| Formula | Space group | Method | Atomic volume [Å³ per atom] |
|---|---|---|---|
| In3Te4Br | Pna2_1 | r2SCAN+rVV10 | 36 |
| GaFe6Ge | P-6m2 | r2SCAN meta-GGA | 12 |